Calculated properties

| formula | symmetry | system | functional | remark | result |
|---|---|---|---|---|---|
| parallel bilayer of H-WTe2 on PtS2 with its upper layer shifted 5/12 of the cell's long diagonal from AbC CaC stacking | - | sites lettered from the bottom, anions in capitals, strained to a common lattice, AbC AbA is at 1/3 | r2SCAN+rVV10 | not checked against measurements | energy relative to AbC AbA stacking 7.67 meV per unit cell; interlayer spacing d (between the facing atomic planes) 3.337 angstrom; electrostatic potential of the top vacuum region relative to the bottom one 305.8 mV |
| monoclinic hafnium dioxide | P2_1/c | O_i-H_i pair, net spin 0 μB at charge +1 and 1 μB at charge 0, in a metastable form at charge 0 | DD-r2SCAN | one charge is never the lowest (negative U) | mass-weighted displacement ΔQ between charge states +1 and 0 4.52 amu^½ Å; maximum displacement of any atom between the q = +1 and q = 0 geometries 0.46 angstrom |
| gaseous Hf(OMe)4(OMe2) | - | name: (dimethyl ether)tetramethoxohafnium | ωB97X-D3(BJ) | - | ZPE 6.762 eV |
| P21/c monoclinic phase of Hf0.25Zr0.75O2 with Gd dopants at 6.25% of cation sites and charge-neutralizing O vacancies at 1.56% of sites | - | stress-free, one quasi-random Zr23Hf7Gd2O63 cell | r2SCAN+rVV10 | not checked against measurements | tr(ε∞)/3 4.73 |
| HCHO* → HCO* + H* on Ru(0001) at a MeCp precoverage of 1.9 nm⁻² | - | 1.59 nm² cell | r2SCAN+rVV10//rev-vdW-DF2 | the same calculation in rev-vdW-DF2 missed its lab check on clean surfaces' barriers | energy barrier for the surface reaction from the adsorbed initial state 0.19 eV |
| SiCl4* → SiCl3* + Cl* on the Si-terminated CoSi2(111) surface with 6.3 CH2CHCH2/nm² preadsorbed | - | 1.12 nm² cell | harmonic transition-state theory on optB88-vdW//rev-vdW-DF2 | the same calculation in rev-vdW-DF2 missed its lab check on clean surfaces' barriers; the barrier may be too high, as the path starts above the reactants' lowest state; the surface itself rearranges; the layer rearranges into a higher form than its reference, and a lower one may exist; the search may have missed a lower arrangement of the layer; the barrier may be too low, as DFT didn't follow the whole path; may be too fast, as any rise to the separated fragments isn't counted | log10 of the reactive uptake coefficient at 300 °C, excluding site blocking by the layer -18.0 |
| surface reaction AlH3I* → AlH2I* + H* on aluminum-terminated D023-ZrAl3(110) | - | - | harmonic transition-state theory on rev-vdW-DF2 | this method missed its lab check on barriers | log10 of the rate constant of the forward reaction in s⁻¹ at 200 °C 12.2; log10 of the rate constant of the forward reaction in s⁻¹ at 300 °C 12.4; log10 of the rate constant of the forward reaction in s⁻¹ at 400 °C 12.5; base-10 logarithm of the per-site reverse rate constant in s⁻¹ at 300 °C and unit coverages 10.5 |
| initially bare cubic TaN(100), then modified (N replaced by 3 Cl: 5.2 per nm²) | - | recoil ejection of Cl from the surface, kick along the outward normal to the Cl atom, which has 4 Cl-Ta bonds to the surface and is outermost, 0.77 nm² cell at 0 K | r2SCAN molecular dynamics | not checked against measurements | estimated outward kinetic energy of the ejected Cl atom after a recoil of 6.991 eV 2.13 eV |
| monoclinic HfO2(010) between Pt(111) electrodes | - | O atom (bonded to 1 Si at 1.75 Å and 3 Hf at 2.17 to 2.35 Å; bonded to the added Si; 4.1 Å into the monoclinic HfO2(010) from the electrode's outer plane) at Si on Hf's site (3.2 Å into the monoclinic HfO2(010) from the electrode's outer plane) in a stack | r2SCAN ΔSCF | atoms' shifts narrowly missed their lab check; one small model of the interface; atoms move off their sites | O 1s chemical shift relative to the same atom in the absence of the defect 1.37 eV |
| H at an interstitial site near the interface of nitrided SiO2 on 4H-SiC(11-20) | - | 3.7 Å into the 4H-SiC from interface 1, bonded to 1 C + 1 Si at charge +1, bonded to 3 Si at charge -1 | HSE06 | one site in one model; this method missed its lab check | E(+1/-1) − EV in terms of the 4H-SiC valence band edge 1.87 eV; depth of the +1/-1 charge transition level below the conduction band edge of 4H-SiC 1.26 eV; (+1/-1) charge transition level above the a-SiO2 VBM 4.41 eV; trap depth below the conduction band of amorphous SiO2, +1/-1 transition 3.06 eV |
| zinc-blende indium(III) phosphide | - | In_P center, charge 0, spin 1, about C3v symmetry, nucleus: P with 4 In at 2.56 to 2.57 Å, 4.19 Å from the atom with the most spin, mean of 6 alike | PBEsol on HSE06 geometries | - | spin-up minus spin-down electron count in the atom's Voronoi cell 0.072 electrons |
| V_N + F near the Si3N4/Si(001) interface | - | 3.7 Å into the amorphous Si3N4 from interface 1 | HISS | one site in one model; shallow levels aren't counted | stable charge state at the Si VBM 2 e; stable charge state at the Si CBM 0.00 e |
| the gas-phase dissociative ionization e⁻ + PMe2(SiMe3) → PMe2 + SiMe3⁺ + 2 e⁻ | - | - | CCSD(T)//ωB97X-D3(BJ) | not checked against measurements | thermochemical threshold at 0 K 9.35 eV |
| Nb self-diffusion along the Σ5 (210)[001] symmetric tilt grain boundary in bcc Nb | - | - | PBEsol | the same calculation in r2SCAN missed its lab check | V_Nb migration barrier along [001] 0.63 eV; V_Nb migration barrier along [1-20] 1.48 eV; activation energy for Nb self-interstitial migration along [001] 0.02 eV |
| Sb at the Mo(110)/β-Si3N4(0001) coincidence interface | - | one solute atom per 1.05 nm², matched at 15:2 surface cells, rotated by 19.5°, Si3N4 strained by 3.6% and 1.5% | RPBE | not checked against measurements; an idealized interface, with no sites tried inside the Si3N4 | E_seg at the most favorable segregation site, relative to a substitutional site in bulk Mo (negative if bound) -1.41 eV |
| a Si vacancy near the interface of SiO2 on relaxed Si0.25Ge0.75(001) | - | 0.2 Å into the amorphous SiO2 from interface 1, at a site bonded to 2 O + 2 Si | HSE06 | one site in one model; shallow levels aren't counted; the defect moves or rebonds away from this site; includes a wider rearrangement of the stack | stable charge state q at EF = EV (Si0.25Ge0.75) 0.00 e; stable charge state for the Fermi level at the Si0.25Ge0.75 conduction band minimum -2 e |
| one N atom replacing one O atom in amorphous Ga-Zn oxide (Ga:Zn atomic ratio 5:1) | - | - | HSE06 | a learned potential made the glass; not checked against measurements, and a related check on crystals missed; the sites that gave a value needn't be typical | standard deviation over sites of the reaction energy for filling the O vacancy from ½N2 (charge +2 when empty, -1 when filled, Fermi level at the CBM) 0.70 eV |
| hydroxylated wurtzite ZnO(0001) surface with 5.6 OH per nm² in bridge sites | - | surface Zn atom (bonded to 5 O, and to Cl of the adsorbate; 0.9 Å below the adsorbate-free surface's top heavy atom) beside intact adsorbed AlCl3, coverage 0.92 per nm² | r2SCAN ΔSCF on r2SCAN+rVV10 geometries | its lab check passed, but had no case like this; the slab has an unscreened polarization field; partly dissociated, with a bond stretched by over 18%; the slab's own field lowers the top's lines by roughly 0.2 eV against the substrate's; at best metastable, as a reacted form is lower; a bond of the surface opens | Zn 2p3/2 relative binding energy (substrate line set to zero) 0.08 eV; Zn 2p3/2 initial-state shift vs. the substrate line -0.34 eV |
| amorphous In-Ga-Zn oxide (In:Ga:Zn = 2:1:1) | - | O atom (bonded to 1 In, 1 Ga and 1 Zn; 3.95 Å from the defect) at interstitial H (charge +1; as a hydroxyl; nearest metals Ga at 2.3 Å, In at 2.6 Å, In at 2.8 Å, Ga at 3.1 Å and In at 3.2 Å) | r²SCAN | such values missed their lab check; a learned potential made the glass; includes a lasting rearrangement of the glass | C_Q (e²qQ/h) of ¹⁷O 5.89 MHz; EFG asymmetry parameter η 0.07 |
| aqueous conversion of [PbBr(H2O)4]⁺ (roughly square pyramidal, singlet) to [PbBr(H2O)3]⁺ (seesaw, singlet) | - | balanced by liquid water | r2SCAN-D4/SMD//B3LYP-D4 with no outer waters | not checked against measurements | change in standard Gibbs free energy at 25 °C -6.0 kJ/mol |
| β-Si3N4(0001) with 6.0 NH2 and 6.0 NH per nm² | - | etch step (*N)2(*NH)SiF + HF(g) + HF(g) → (*N)(*NH)SiF2 + *NH + HF(g) (HF breaking the Si-N back bond (to *N), with a second HF as the proton's relay), 1.50 nm² cell | HSE06-D3(BJ)//r2SCAN+rVV10 | r2SCAN+rVV10 missed its lab check on barriers; a barrierless path may exist; a better way to the gas may need less; a higher saddle may lie on the way; the saddle covers only part of the step | Ea,overall (largest rise from any state to a later one, incl. desorption) 1.77 eV |
| short-circuited Rh(111)/Hf0.5Zr0.5O2(111)/Rh(111) capacitor with the film in the ferroelectric Pca2_1 phase | - | 6 cation planes thick, ordered alloy, fcc Rh strained to fit the film, abrupt single-domain model, polarization counted from cubic fluorite, with 1/2 O added for each outermost cation at its top interface, polarized toward the top interface | PBEsol on r2SCAN+rVV10 geometries | not checked against measurements | out-of-plane electric field E_film (negative if opposed to the polarization P) 3.9 MV/cm |
| Si0.5Ge0.5(100) with Si–OH and Ge–H on every dimer, alternating sides along the dimer row | - | C atom (in C4F6; bonded to 2 C and F) of reacted hexafluorobutadiene (inserted into a surface Ge-Si bond), coverage 0.82 per nm² | HSE06 ΔSCF on r2SCAN+rVV10 geometries | its lab check passed, but had no case like this; one random arrangement of the alloy; other products may be lower; less sure, as electrons probably drifted into a level that the hole pulls down | C 1s core-level binding energy (CLBE, from the surface's pre-adsorption vacuum level, aligned to one measured peak) 292.26 eV |
| alpha-quartz SiO2 | P3221 | As on Si's site next to Zr on Si's site, net spin 0 μB at charge +1 and 1 μB at charge 0 | DD-r2SCAN | one charge is never the lowest (negative U) | mass-weighted displacement ΔQ between charge states +1 and 0 7.78 amu^½ Å; maximum displacement of any atom between the q = +1 and q = 0 geometries 0.77 angstrom |